{"compound": "hydroxyl-covered monoclinic HfO₂(1̄11) with OH densities of 2.3 nm⁻² (terminal) and 2.3 nm⁻² (bridging)", "system": "Cl atom (in CH3Cl2Si; bonded to Si, and to Hf of the surface) of reacted SiMeCl3 (split into CH3Cl2Si (on Hf and O) and Cl (on Hf)), coverage = 0.76/nm2", "method": "HSE06 ΔSCF on r2SCAN+rVV10 geometries", "remark": "not checked against measurements; other products may be lower", "core-level Cl 2p3/2 binding-energy shift (relative to Cl bonded to Si in gaseous SiMeCl3) [eV]": -1.14}